First-principles data

Task: estimate the GGA-PBEsol result for Hf2TiRh3 [P4/mmm].
Answer: ΔH_f -0.78 eV atom⁻¹

Task: estimate the GGA-PBEsol result for CuNi₄ [I4/m, No. 87].
Answer: ΔH_f 0.03 eV atom⁻¹